Computed values

## Mg2CdHgTe4(11-20) surface in P3m1, 4.6 Å thin film
vdW-DF2 results
calculated smallest direct gap: 2.387 eV

## SrRh2As2(001) surface in P2_1/c, 8.4 Å thin film
HSE06 results
remark: doubtful
work function: 4.02 eV

## Cd6Te5Se in I222
HSE03 results
calculated band gap: 0.77 eV

## Ag8Al in I4/mmm
PET-OMAD-S (machine-learned potential) results
elastic constant C44: 50.60 GPa
Poisson's ratio (Hill average): 0.348
longitudinal speed of sound in a polycrystal: 4.065 km/s
transverse speed of sound in a polycrystal: 1.960 km/s
elastic Debye temperature: 258.0 K

## CaLa2Ir, (11-20)-oriented film, ~8 Å thick, indexed on the ordered crystal's axes, outermost Ca replaced by Y
HSE06 results
calculated band gap: 0.00 eV

## CsRb3Gd4Se8 in R-3m
r2SCAN results
elastic constant C33: 67.01 GPa
elastic constant C44: 23.04 GPa
highest zone-centre vibration of the computed cell: 169.9 cm⁻¹
largest spin moment on one atom: 7.024 μB
energy of mixing from RbGdSe2 and CsGdSe2 in the R-3m structure: 4.853 meV/atom
Poisson's ratio (Hill average): 0.247

## MgPtCu4 in F-43m
HSE12 results
density of states within about 0.4 eV of the Fermi level: 0.247 states/eV per atom

## Ta2Nb2Ru5Co in Cm
PBEsol results
formation energy: -0.25 eV per atom

## Mg3Sc2Ru in P4/mmm, Cd incorporated on the Mg sublattice (next to 12 Mg), 1 out of 27
r²SCAN+rVV10 results
density of states within about 0.4 eV of the Fermi level: 0.415 states/eV per atom

## Al3As2Sb(010) surface in Pmn2_1, 12.4 Å thin film
HSE06 results
electron affinity: 4.15 eV

## Sc3SiSe2(010) surface in Immm, 10.8 Å thin film
HSE06 results
remark: doubtful: it includes the strain energy of another functional's geometry
surface energy: 0.63 J/m²

## ZrMoAl6 in P4/mmm, Hf incorporated on the Zr sublattice, 1 out of 4
BLYP results
remark: doubtful: it includes the strain energy of another functional's geometry
substitution energy: 0.32 eV